DFT results

| Compound | Symmetry | System | Theory | Remark | Result |
|---|---|---|---|---|---|
| 4H-SiC | P63mc | B on C's site next to a vacancy of C, 4H polytype, charge 0, spin 1/2, on the quasi-cubic site of C and the quasi-cubic site of C, about C1 symmetry, nucleus: C with 4 Si at 1.85 to 1.89 Å, 1.85 Å from the atom with the most spin | r²SCAN on HSE06 geometries | - | ∫(ρ↑ − ρ↓) dV over the atom's Voronoi cell 0.038 electrons |
| wurtzite gallium mononitride | - | Ti interstitial migration, path: the lowest for long-range travel within one plane, charge +2 | r²SCAN | a change of spin could lower the barrier; the supercell may bias an open shell's anisotropy; not checked against measurements | lowest eigenvalue of the saddle-point elastic dipole tensor relative to the orientation-averaged ground state (positive for lattice expansion) -0.3 eV; intermediate principal value of the saddle-point elastic dipole tensor relative to the orientation-averaged ground state (positive = expansive) 8.1 eV; highest principal value of the activation elastic dipole tensor (saddle point minus orientation-averaged ground state, positive for expansion) 16.6 eV |
| amorphous In-Ga-Zn oxide (In:Ga:Zn = 3:1:2) | - | O atom (neighbours In at 2.14 Å (which has 6 O), In at 2.15 Å (5 O), In at 2.20 Å (5 O), In at 2.53 Å (5 O); 2.52 Å from the defect) at an O vacancy (charge +1; the missing O was bonded to 3 In; nearest metals In at 2.0 Å, In at 2.0 Å, In at 2.2 Å, Ga at 3.5 Å and Zn at 3.7 Å) | r²SCAN | a learned potential made the glass; this form is never the stable one in HSE06 | s-orbital spin population in the atom's PAW sphere 0.008 electrons; spin-up minus spin-down p occupancy of the atom's PAW sphere 0.037 electrons |
| Al$_{3}$Ni intermetallic | Pnma, No. 62 | Al vacancy (V$_{Al}$) | r²SCAN + transition-state theory with r²SCAN vibrations | this method missed its lab check on diffusion in compounds | log₁₀ of the defect's own diffusivity parallel to c (cm²/s, not multiplied by defect concentration) at 300 °C -6.1 |